{"formula": "aqueous conversion of [Ti(NH3)(H2O)6]⁴⁺ (capped trigonal prismatic, singlet) to [Ti(NH3)(H2O)7]⁴⁺ (square antiprismatic, singlet)", "case": "water in the balanced reaction taken as liquid", "xc": "ωB97M-V/SMD//B3LYP-D4 with 12 explicit outer waters and a learned potential's vibrations", "remark": "not checked against measurements; unsure by about 10 kJ/mol", "standard Gibbs free energy change at 25 °C [kJ mol⁻¹]": 22.0}
{"formula": "In2O3", "sg": "Ia-3", "case": "bixbyite (Ia-3), shear system (011)[1-11] with the other five stress components relaxed", "xc": "HSE06 on r2SCAN geometries", "remark": "the same calculation in r2SCAN missed its lab check; earlier instabilities weren't tested", "ideal shear strength τ_max (estimated at the strain where the r2SCAN stress peaks) [GPa]": 12.5}
{"formula": "wurtzite AlN", "sg": "P6_3mc", "case": "substitutional Mg on the Al site paired with substitutional Ge on the Al site, lowest-energy configuration for each charge state", "xc": "HSE06", "remark": "not checked against measurements", "lowest principal elastic dipole moment at charge 0 (positive sign: defect expands the lattice) [eV]": 6.1, "P2 (q = 0), elastic dipole tensor eigenvalue with P1 ≤ P2 ≤ P3 (positive for expansion) [eV]": 6.7, "highest principal component of the elastic dipole tensor, P_max (charge state 0, positive for expansion of the host) [eV]": 7.4}
{"formula": "bare (100)-oriented germanium surface with asymmetric dimers in a primitive (2×2) pattern", "case": "C atom (in CH3; bonded to 3 H, and to Ge of the surface; one of 2 alike) of the adsorbed product of the step AlMe2* → AlMe* + Me* (earlier: AlMe3 monomer dissociates at its bond to Me), adsorbate coverage of 0.78 per nm²", "xc": "HSE06 ΔSCF on r2SCAN+rVV10 geometries", "remark": "its lab check passed, but had no case like this; the product may have lower forms", "binding energy Eb of the carbon 1s level with respect to the vacuum level of the surface without adsorbates (calibrated to one measured line) [eV]": 288.59}
{"formula": "amorphous Si4O5N2", "case": "reaction Si-N + H2 → Si-H + H-N of one molecule with one Si-N bond, at one 1.74 Å bond picked as typical, with the attacked Si bonded to 2 O and 2 N, and the leaving N to 3 Si at angles of 115° and 126° to the bond", "xc": "r2SCAN+rVV10", "remark": "barely checked against measurements; a learned potential made the glass; probably about 0.2 eV too low, to judge by coupled cluster on molecules; the highest of 3 saddles", "transition-state energy relative to the gas-phase molecule and pristine glass [eV]": 2.74, "activation energy relative to the molecule's lowest-energy state next to the bond [eV]": 2.72}
{"formula": "amorphous Ta2O5 with 4.7 OH per nm²", "case": "etch step *Ta + *OH + HF(g) + H2O(g) → *Ta-F + H2O(g) + H2O(g) (HF turning OH into H2O, with H2O as the proton's relay), at a site with one Ta that starts bonded to O at 1.88, O at 1.89, O at 1.90, O at 1.91 and O at 2.05 Å, 1.27 nm² cell", "xc": "HSE06-D3(BJ)//r2SCAN+rVV10", "remark": "not checked against measurements; a better way to the gas may need less; one patch of a glass that a learned potential made; the surface is metastable, as it has a lower form", "total desorption energy of the two gaseous products [eV]": 1.45}
{"formula": "h-BN", "case": "B-on-N antisite paired with substitutional Al on the B site, at the measured lattice, charge +1, spin 1/2, about Cs symmetry, nucleus: N with 3 B at 1.45 Å, 3.13 Å from the atom with the most spin", "xc": "HSE06", "smallest-magnitude principal value of the ¹⁴N hyperfine tensor [MHz]": 1.50, "nitrogen-14 hyperfine interaction tensor eigenvalue with the middle absolute value [MHz]": 1.56, "A(¹⁴N) principal value (largest in magnitude) [MHz]": 4.06, "core polarisation term of the ¹⁴N isotropic HFCC [MHz]": -0.71}
{"formula": "an O vacancy with added 2 H near the interface of amorphous Al2O3 on amorphous SiO2", "case": "5.2 Å into the amorphous Al2O3 from interface 1", "xc": "HSE06", "remark": "one site in one model; the passivant doesn't stay bonded at the defect", "net spin moment, q = +4 [Bohr magnetons]": 0.00}
{"formula": "reaction Ni(PF3)* → Ni* + PF3* on Ni-terminated δ-Ni2Si(100) (axes b < a < c) precovered with 8.6 SiCl per nm²", "case": "cell cross-section 1.05 nm^2", "xc": "RPBE//rev-vdW-DF2", "remark": "the layer rearranges into a higher form than its reference, and a lower one may exist; the layer has a lower arrangement that the search missed", "forward activation barrier from the adsorbed reactant [eV]": 0.11}
{"formula": "N diffusion along the (11-21)[1-100] symmetric tilt grain boundary in hcp Ti", "xc": "r2SCAN", "remark": "this method missed its lab check", "energy of N in the interstitial position above its ground-state configuration there [eV]": 0.00}
{"formula": "InAlP2", "sg": "P-4m2", "case": "interstitial Cr, in the growth that favours it most, with chemical potentials relative to the elements of -0.4 eV for Cr", "xc": "r2SCAN with HSE06 band edges", "remark": "a lower state may be missing; not checked against measurements", "formation energy at the VBM for charge state +2 [eV]": 0.44, "formation energy at the VBM for charge state +1 [eV]": 0.72, "defect formation enthalpy with the Fermi energy at midgap [eV]": 1.85}
{"formula": "RuSi", "sg": "Pm-3m", "case": "diffusion of interstitial W", "xc": "r2SCAN", "remark": "not checked against measurements", "Em (3D) [eV]": 1.55, "dissolution energy of W at the rate-limiting saddle point (reference: bulk tungsten) [eV]": 9.95, "true interstitial energy above the ground-state configuration on a host lattice site [eV]": 1.01, "migration barrier for purely interstitial diffusion, without occupying a host lattice site [eV]": 0.55}
{"formula": "hydrogen interstitial defect in amorphous In-W-Zn oxide of metal composition In:W:Zn = 3:1:2", "case": "155-atom model no. 2, EF = E_CBM, chemical potential from ½H2", "xc": "HSE06", "remark": "a learned potential made the glass; not checked against measurements; includes a lasting rearrangement of the glass", "formation energy of the charge -1 defect at its most stable site as an OH group with two electrons trapped alongside [eV]": -1.01}
{"formula": "initially bare Ag(100), after adsorbing 3.0 F per nm²", "case": "1.33 nm² cell", "xc": "r2SCAN+rVV10", "pre-modification mean Bader charge of surface Ag that becomes bonded to 1 added F [e]": -0.02, "mean atoms-in-molecules (AIM) Bader charge after the modification for surface Ag having 1 added F in its coordination shell [e]": 0.17, "pre-modification average Ag–Ag back-bond distance (bonds that remain unbroken) at surface Ag sites that bind 1 added F [angstrom]": 2.870, "mean d(Ag–Ag) of intact back bonds, post-modification, surface Ag with 1 added F [angstrom]": 2.880}
{"formula": "amorphous ternary oxide containing indium and zinc in a mole ratio of 5 to 1", "case": "O atom (bonded to 2 In and 2 Zn; 2.60 Å from the defect) at interstitial H (charge -1; as H on metal; nearest metals Zn at 1.7 Å, In at 2.0 Å, Zn at 2.5 Å, Zn at 3.2 Å and In at 3.3 Å)", "xc": "LAK on r2SCAN geometries", "remark": "such values missed their lab check; a learned potential made the glass; usually not the lowest form at this charge", "¹⁷O quadrupole coupling constant (C_Q) [MHz]": -1.38}
{"formula": "zinc-blende InP", "sg": "F-43m", "case": "Co on In's site, charge -1, 3 unpaired electrons", "xc": "PBEsol (partly with r2SCAN force constants) + T-matrix", "remark": "not checked against measurements; the defect's scattering is probably a little low; a charged defect's resonance can depend on the cell's size; leaves out scattering by the defect's spin or reorientation", "ν_res, lowest resonant scattering frequency of phonons, sharp or broad, from phase shifts [THz]": 2.8}
{"formula": "the gas-phase dissociative ionization e⁻ + HfI(NMe2)3 → HfI(NMe2)2 + NMe2⁺ (rearranged) + 2 e⁻", "xc": "B2GP-PLYP-D3(BJ)//ωB97X-D3(BJ)", "remark": "not checked against measurements", "thermochemical threshold at 0 K [eV]": 10.12}
{"formula": "gas-phase oxygen transfer Rh(EtCp) + N2O → RhO(EtCp) + N2", "xc": "ωB97X-D3(BJ)", "ΔS_act at 298 K and 1 bar (triplet PES, separated reactants as reference) [J/(mol K)]": -153.3, "zero-point energy contribution to the activation enthalpy relative to the separated reactants on the triplet pathway [kJ mol⁻¹]": -5.0}
{"formula": "Ge in place of one Ni atom 1.6 Å below the Ni/Si-terminated NiSi(010) surface", "case": "axes b < a < c, Ge relaxes off the site", "xc": "rev-vdW-DF2", "remark": "metastable, as a structure with a displaced host atom lies lower", "vertical offset of Ge above the highest atoms of the clean substrate [angstrom]": -0.80, "Ge off-centering distance [angstrom]": 0.87, "nearest-neighbor Ge–Si distance [angstrom]": 2.41, "nearest-neighbor Ge–Ni distance [angstrom]": 2.44, "AIM atomic charge q_Ge [e]": -0.11, "maximum relaxation distance of any host atom [angstrom]": 0.99}
{"formula": "AlMo3", "sg": "Pm-3n", "case": "Ge diffusing by the vacancy mechanism, starting from an Ge_Mo–V_Mo pair, whose minimum-energy arrangement puts Ge on the Al sublattice", "xc": "PBEsol on r2SCAN geometries", "remark": "not checked against measurements; an upper bound; activation energies built on it missed their lab check", "Em (3D) [eV]": 3.22, "E_saddle,max (solute hops) − E_min (solute–vacancy pair) [eV]": 2.01}
{"formula": "the reaction SiH4* → SiH3* + H* on Mo(110) precovered with 6.2 I per nm²", "case": "1.12 nm² cell", "xc": "harmonic transition-state theory on r2SCAN+rVV10//rev-vdW-DF2", "remark": "the same calculation in rev-vdW-DF2 missed its lab check on clean surfaces' barriers; the layer rearranges into a higher form than its reference, and a lower one may exist; it may split as it lands; the saddle is mainly another motion than the bond's breaking", "log10(kf/s⁻¹) at 200 °C": 10.6, "log10(kf/s⁻¹) at 300 °C": 11.3, "log10(kf/s⁻¹) at 400 °C": 11.8}
{"formula": "β-Si3N4(0001) with 6.0 NH2/nm² and 6.0 NH/nm²", "case": "band of the Si-N stretch of NH2 bonded to Si (mixed with the motion of the slab's own bonds; the lower in wavenumber of 2 such; one mode per cell) at the reacting site after the step N-H* + Hf(NMe2)4 → N-Hf(NMe2)3* + HNMe2, supercell cross-section 1.5 nm²", "xc": "r2SCAN+rVV10", "remark": "the product may have lower forms; less sure, as it couples to atoms that were held", "participation of the named motion in the band [%]": 79}
{"formula": "amorphous phase of In-Ga-Zn-O with 1:4:1 cation stoichiometry", "case": "O atom (bonded to 1 In and 2 Ga; 2.75 Å from the defect) at an O vacancy holding one H (charge +1; as H on metal; the missing O was bonded to 3 Ga; nearest metals Ga at 1.8 Å, Ga at 2.0 Å, Ga at 2.5 Å, Ga at 3.4 Å and In at 3.6 Å)", "xc": "LAK on r2SCAN geometries", "remark": "such values missed their lab check; a learned potential made the glass", "¹⁷O quadrupole coupling constant (C_Q) [MHz]": 5.15}
{"formula": "In-on-Hf substitutional defect near the amorphous HfO2/amorphous In3GaZn2O8 heterointerface", "case": "at a depth of 2.1 Å in amorphous HfO2 from interface 2, 7-fold coordinated by O", "xc": "r2SCAN", "remark": "one site in one model; a metastable level in HSE06; the glass itself may hold the carrier; involves a charge at which the stack's own anions bond to each other; the same calculation in HSE06 missed its lab check", "(+1/0) charge transition level above the a-In3GaZn2O8 VBM [eV]": 0.51}